SrPbGeO4 (space group P212121) / HSE06 hybrid DFT / computed largest gap near EF 4.824 eV / computed energy gap between occupied and unoccupied states 4.824 eV
cuprite cuprous oxide, neutral O vacancy defect (VO), periodic cell with 24 atoms / HSE06 hybrid DFT / computed largest gap near EF 2.244 eV / computed energy gap between occupied and unoccupied states 2.244 eV; vs lab value: undoped Cu2O (Pn-3m): band gap 2.0 eV (0 K)
ordered Sc0.875Al0.125N (space group C2/m), neutral Sc vacancy defect (VSc) (site 1 of 4), periodic cell with 32 atoms / RPBE (remark: doubtful: the moment doesn't fit the electron count, so bands are partly filled on this k-mesh) / computed largest gap near EF 0.602 eV / computed energy gap between occupied and unoccupied states 0.000 eV
Ge5Si (space group Cm), In replacing Ge (InGe) (next to 2 Ge and 2 Si), +1% (001) epitaxial strain, dopant fraction 1/25 / LAK / computed largest gap near EF 0.688 eV / computed energy gap between occupied and unoccupied states 0.000 eV